| crystal | symmetry | case | theory | remark | theoretical band gap [eV] |
|---|---|---|---|---|---|
| monoclinic Ni$_4$InSb | #12 | - | SOGGA11 | - | 0.00 |
| hexagonal Sc$_2$PBi | #194 | (11$\bar{2}$0) in-plane biaxial strain of +1.5%, no out-of-plane cell relaxation | HISS | - | 0.00 |
| YScCuNi | F-43m | on the lattice of YScIrNi | HSE06 hybrid DFT | - | 0.00 |
| tetragonal ordered Mg$_{1.5}$Zn$_{0.5}$In | #123 | - | HSE06 hybrid DFT | - | 0.00 |
| tetragonal Ca$_4$AsSeSCl | #119 | [100] axis strained uniaxially by +0.5% | HSE06 hybrid DFT | - | 2.25 |
| rhombohedral LaLiAuAg | #160 | in the unit cell of LaPdAuAg | HSE03 | - | 0.00 |
| orthorhombic AgCu$_2$PS$_4$ | #31 | - | PBEsol+D3 | - | 1.40 |
| orthorhombic Hg$_4$MgZnSe$_4$Te$_2$ | #21 | - | r2SCAN meta-GGA | doubtful: the gap is so narrow that the bands may be crossed or inverted | 0.08 |
| trigonal HfTiSe$_2$Te$_2$ | #164 | uniaxial ε_[11$\bar{2}$0] = +1.5%, ε$_⊥$ = 0 | r2SCAN+D3(BJ) | - | 0.00 |
| CrCoNi2 | P4/mmm | on the lattice of CrCoPt2 | HSE06 hybrid DFT | - | 0.00 |
| Ba2SrNAs | P4/mmm | - | r2SCAN+SOC | - | 0.00 |
| orthorhombic YAt$_3$ | #63 | - | HSE06+D3(BJ) | - | 1.86 |
| rhombohedral Mg$_6$ZnSe$_3$Te$_4$ | #160 | - | mBJ | - | 2.81 |
| HfRu2TiO8 | Cmmm | - | HSE06 hybrid DFT | - | 0.00 |
| tetragonal Na$_2$CuAsS$_4$ | #121 | - | HSE06 hybrid DFT | - | 2.08 |
| MgHg3SSe2Te | Cm | -2.4% biaxial strain in the (100) plane | DFT-LDA | - | 0.00 |
| tetragonal CdZn$_2$WAs$_4$ | #121 | - | DFT (PBEsol) | - | 0.00 |
| orthorhombic FeNi$_4$ | #71 | - | DFT (PBEsol) | - | 0.00 |
| tetragonal Ca$_2$HfS$_4$ | #139 | - | optPBE-vdW | - | 0.34 |
| orthorhombic NbCo$_5$ | #65 | - | rev-vdW-DF2+SOC | - | 0.00 |
| hexagonal Ti$_4$C$_2$SSe | #187 | - | DFT (PBEsol) | - | 0.00 |
| Zn2GeTe4 | I-42m | -0.75% uniaxial strain along [100] | HSE06 hybrid DFT | - | 1.34 |
| rhombohedral BaPdSn$_2$ | #166 | - | GAM | - | 0.00 |
| HfSnO4 | Cmmm | - | N12-SX | - | 4.37 |
| rhombohedral Na$_3$TeO$_3$F$_3$ | #146 | under 6 GPa | DFT (PBEsol) | - | 2.83 |
| triclinic YScHf$_2$Ag$_2$ | #2 | - | HSE06 hybrid DFT | - | 0.00 |
| trigonal Sc$_2$Zr$_3$N$_4$ | #164 | - | HSEsol+SOC | - | 0.00 |
| GeSi7 | I-42m | +3% biaxial strain in the (001) plane, other dimensions held | HSE03 | - | 0.76 |
| monoclinic Na$_2$LiAs$_9$ | #12 | - | PBEsol+D3(BJ)-ATM | - | 0.00 |
| La2PtPdP2 | P-6m2 | -2% biaxial strain in the (0001) plane | r2SCAN meta-GGA | - | 0.00 |
| rhombohedral Lu$_2$AsBi | #166 | - | optB86b-vdW | - | 0.00 |
| tetragonal Zr$_2$TiGa | #123 | - | PBEsol+DMFT | - | 0.00 |